[harmonic transition-state theory on rev-vdW-DF2] the reaction SiHCl3* → SiCl3* + H* on Mo(110) (remark: this method missed its lab check on barriers; it probably has a faster way to split; the saddle is mainly another motion than the bond's breaking): log10 of the forward rate coefficient in s⁻¹ at 200 °C = 10.8, log10 of the forward rate coefficient in s⁻¹ at 300 °C = 11.1, log10 of the forward rate coefficient in s⁻¹ at 400 °C = 11.3, log10 of the reverse rate constant in s⁻¹ at 300 °C, per site at unit coverages = -7.8, log10 of the fraction of gas-phase collisions with the surface that lead to reaction at 300 °C = -0.4
[harmonic transition-state theory on optB88-vdW//rev-vdW-DF2] reaction Ir(EtCp)* + O* → Ir* + cyclo[C(CH2CH3)(O)CHCHCHCH]* on Ir(211) (remark: the same calculation in rev-vdW-DF2 missed its lab check on barriers; the saddle is only one stage's, and another may be higher; DFT didn't follow the whole path): log10 of the forward rate coefficient in s⁻¹ per surface site at 200 °C, for unit coverages of the reactants = -17.1, log10 of the forward rate coefficient in s⁻¹ per surface site at 300 °C, for unit coverages of the reactants = -12.0, log10 of the forward rate coefficient in s⁻¹ per surface site at 400 °C, for unit coverages of the reactants = -8.5, log10 of the reverse rate constant in s⁻¹ at 300 °C, per site at unit coverages = -2.7
[harmonic transition-state theory on optB88-vdW//rev-vdW-DF2] reaction Ru(Me-amd)2(CO)2* + O* → Ru(CH3NC(CH3)NCH2)(Me-amd)(CO)2* + OH* on Ru(10-11), Me-amd: N,N'-dimethylacetamidinate (remark: the same calculation in rev-vdW-DF2 missed its lab check on barriers; a lower path, on which other bonds change too, may exist): log10 of the forward rate coefficient in s⁻¹ per surface site at 200 °C, for unit coverages of the reactants = -1.8, log10 of the forward rate coefficient in s⁻¹ per surface site at 300 °C, for unit coverages of the reactants = 0.6, log10 of the forward rate coefficient in s⁻¹ per surface site at 400 °C, for unit coverages of the reactants = 2.4, log10 of the reverse rate constant in s⁻¹ at 300 °C, per site at unit coverages = 2.2
[harmonic transition-state theory on RPBE//rev-vdW-DF2] bond scission of adsorbed Al(CH₃)F₂ that gives Al(CH₃)F* and F* on rhodium (211): log10 of the forward rate coefficient in s⁻¹ at 200 °C = 1.6, log10 of the forward rate coefficient in s⁻¹ at 300 °C = 3.6, log10 of the forward rate coefficient in s⁻¹ at 400 °C = 5.0, log10 of the reverse rate constant in s⁻¹ at 300 °C, per site at unit coverages = 10.8, log10 of the fraction of gas-phase collisions with the surface that lead to reaction at 300 °C = -4.7